First-principles data

* hexagonal PbRbSb in No. 186: r2SCAN+rVV10 electrons per atom (filled shells, Rb 4p) 6.0, band centre from the valence band top (filled shells, Rb 4p) -12.35 eV, electrons per atom (filled shells, Pb 6s) 1.8, band centre from the valence band top (filled shells, Pb 6s) -8.39 eV, electrons per atom (filled shells, Pb 6p) 2.5, band centre from the valence band top (filled shells, Pb 6p) -2.32 eV
* orthorhombic MnNbTe₅ in No. 63: r2SCAN+rVV10 electrons per atom (filled shells, Te 5p) 4.2, band centre from the Fermi level (filled shells, Te 5p) -3.02 eV
* tetragonal Ge₃Pd₄SiSr₂ in No. 115: DFT (r2SCAN) electrons per atom (filled shells, Si 3p) 3.0, band centre from the Fermi level (filled shells, Si 3p) -3.08 eV
* La3CuGa3Ge2 in P-62m: DFT (r2SCAN) electrons per atom (filled shells, La 5d) 2.2, band centre from the Fermi level (filled shells, La 5d) -2.36 eV, electrons per atom (filled shells, La 4f) 0.2, band centre from the Fermi level (filled shells, La 4f) -1.68 eV, electrons per atom (filled shells, Cu 3d) 9.6, band centre from the Fermi level (filled shells, Cu 3d) -3.37 eV
* orthorhombic Cl₅HHgRb₂ in No. 36: r2SCAN+rVV10 electrons per atom (filled shells, Rb 4p) 6.0, band centre from the valence band top (filled shells, Rb 4p) -8.73 eV, electrons per atom (filled shells, Hg 5d) 9.9, band centre from the valence band top (filled shells, Hg 5d) -4.95 eV, electrons per atom (filled shells, H 1s) 0.5, band centre from the valence band top (filled shells, H 1s) -5.36 eV
* Zr4IrGa in I422: DFT (r2SCAN) electrons per atom (filled shells, Zr 4d) 3.0, band centre from the Fermi level (filled shells, Zr 4d) -1.52 eV, electrons per atom (filled shells, Ir 5d) 8.0, band centre from the Fermi level (filled shells, Ir 5d) -3.28 eV, electrons per atom (filled shells, Ga 4s) 1.1, band centre from the Fermi level (filled shells, Ga 4s) -6.93 eV
* LaNi4Si4 in I4/m: DFT (r2SCAN) electrons per atom (filled shells, La 5d) 2.2, band centre from the Fermi level (filled shells, La 5d) -2.82 eV, electrons per atom (filled shells, La 4f) 0.2, band centre from the Fermi level (filled shells, La 4f) -2.51 eV, electrons per atom (filled shells, Ni 3d) 8.9, band centre from the Fermi level (filled shells, Ni 3d) -2.77 eV
* monoclinic As₂Pd₈Se in No. 12: DFT (r2SCAN) electrons per atom (filled shells, Pd 4d) 9.2, band centre from the Fermi level (filled shells, Pd 4d) -2.95 eV, electrons per atom (filled shells, As 4s) 1.6, band centre from the Fermi level (filled shells, As 4s) -12.36 eV, electrons per atom (filled shells, As 4p) 3.4, band centre from the Fermi level (filled shells, As 4p) -5.22 eV